Calculated properties

Within unimolecular rate theory on CCSD(T)//PBE0-D3(BJ), gaseous NiI2 (10 Pa diluted in 100 Pa N₂) (remark: the same calculation in ωB97M-V missed its lab check on main-group rates; the program warned about an electronic state; spin-orbit coupling is treated only roughly) is found to have a log10 of the upper limit to the total single-step unimolecular decomposition rate in s⁻¹ at 100 °C of -22.2, a log10 of the upper limit to the total single-step unimolecular decomposition rate in s⁻¹ at 200 °C of -15.4, a log10 of the upper limit to the total single-step unimolecular decomposition rate in s⁻¹ at 300 °C of -11.0, a log10 of the upper limit to the total single-step unimolecular decomposition rate in s⁻¹ at 400 °C of -7.9 and a T at which k_uni,max = 0.01 s⁻¹ (upper bound, all one-step unimolecular decomposition channels) of 760 °C.